HSE06 predicts that a substitutional Sn impurity at the Sc site in a sheet of ScPS4 (1-in-6 replacement) (remark: doubtful) has an ionisation energy of 6.10 eV. v2-sregTM gives Y2MnFe3Ge4 (C222) an electronic density of states near the Fermi level (within about 0.4 eV) of 0.708 states/eV per atom, a spin polarization near the Fermi level of -34.44 % and a highest spin moment of any atom of 2.337 μB. r2SCAN predicts that a (10-11) slab of Fe2CoNi2 (R-3m) (4.3 Å thick film) has a vacuum work function of 4.61 eV. PBEsol gives a (11-20) slab of Ta3Ru4Al (R-3m) (6.6 Å thick film) a specific surface energy of 2.53 J/m^2. r2SCAN gives a (100) film of RbCaSb (about 11 Å thick, with Ba for the outermost Ca) an ionisation energy of 2.50 eV. r²SCAN+D4 gives As substituting for Se in MgCd3Se4 (P-43m) (1 in 16) a ΔE_sub of 2.57 eV. r2SCAN predicts that HfIrCoAl (F-43m) has an electronic density of states near the Fermi level (within about 0.2 eV) of 0.245 states/eV per atom, a mean Fermi velocity ⟨vF⟩ of 5.292 10⁵ m/s, a spin polarization near the Fermi level of 99.94 % and a highest spin moment of any atom of 1.260 μB. r²SCAN+D3(BJ) gives ordered Mg0.2Cd0.8O (I4/m) (remark: doubtful: it includes the strain energy of another functional's geometry) a formation energy from the elements of -1.59 eV atom⁻¹. SevenNet-l3i5 (machine-learned potential) predicts that a neutral vacancy on the F sublattice (12-fold site) in Na2UF6 (P-3) (36-atom cell, μi = μi(pure element)) has an energy of formation of 4.55 eV. r2SCAN predicts that a substitutional Zn impurity at the Ni site (site 2 of 3) in Fe3Ni5 (Cmmm) (1-in-20 replacement) (remark: doubtful: it includes the strain energy of another functional's geometry) has a ΔE_sub of 0.29 eV. mBEEF gives a neutral Ni antisite on the Pt site (next to 7 Al and 1 Ni) in Pt3NiCuAl7 (Amm2) (24-atom cell, μi = μi(pure element)) (remark: doubtful: it includes the strain energy of another functional's geometry) an energy of formation of 1.67 eV. PET-OMat-S (machine-learned potential) predicts that the (001) surface of Sc2Mo2C3 (C2/m) (5.2 Å film) has a specific surface energy of 1.80 J/m^2. HSE06 gives a (100) slab of Pt2Pd2Sn (C2/m) (9.4 Å thick film) (remark: doubtful: it includes the strain energy of another functional's geometry) a specific surface energy of 1.48 J/m^2. r²SCAN+SOC predicts that Ta4PdIr11 (Amm2) (small pair separation) (remark: doubtful: it includes the strain energy of another functional's geometry) has a pair binding energy (negative = bound) of -0.039 eV. rVV10 gives an atomically thin sheet of NbMo2SSe5 (Cm) (N = 2 layers) a calculated E_gap of 0.00 eV. PBEsol gives a (11-20) slab of BaOsF6 (R-3) (3.7 Å thick film) a net magnetization of 0.25 μB/atom. HSEsol predicts that a neutral H interstitial in MgNiO3 (R-3) (40-atom cell) has a calculated largest eigenvalue gap in the neighborhood of the Fermi level of 2.546 eV, a calculated occupied-unoccupied gap of 2.546 eV, a total spin moment ms of the cell of 1 μB and a highest spin moment of any atom of 0.872 μB. HSE06 predicts that YIn3Te4 (R-3m) has an electronic density of states near the Fermi level (within about 0.4 eV) of 0.218 states/eV per atom. rVV10 gives ordered In0.75Ga0.25Se (P-1) a unit-cell parameter a of 4.053 angstrom, a length of lattice vector b of 7.038 angstrom and a cell parameter along the c axis of 17.07 angstrom. PBEsol+DMFT predicts that a substitutional Ga atom in hcp Co (P6_3/mmc) (1-in-36 replacement) has a largest screened d-shell local moment in the paramagnetic phase of 0.718 μB and a largest instantaneous d-electron local moment of 1.607 μB. HISS predicts that a substitutional Bi impurity at the Nb site in L21 NbRu2Al (1-in-8 replacement) has an electronic density of states near the Fermi level (within about 0.4 eV) of 0.010 states/eV per atom. PET-MAD-S 1.6 (machine-learned potential) gives Au3CuGa2 (Pmmn) a B0 of 98 GPa. PBEsol predicts that a (110) slab of Rb2VF2Cl4 (C2/m) (16.8 Å thick film) has an EA of 5.08 eV. r2SCAN predicts that YSiGeTaO8 (I-4m2) has an electron effective mass m* of 1.87 mₑ.